Calculated properties

Compound	Space group	Case	Theory	Mean electron effective mass [electron masses]
monoclinic K2Na2H4SeS3	#8	under +6.75% shear between [100] and [010]	LAK	0.38